First-principles data

We ran HSE06+rVV10 on r²SCAN+rVV10 geometries on one Co atom on a free-standing trigonal-prismatic (1H) MoSe2 monolayer lacking one Se atom in the upper face and the Se atom directly beneath it (remark: not checked against measurements; assumes that the spin changes freely; leaving the opening costs more) and found that its cross-layer diffusion barrier starting at the landing site is 1.94 eV.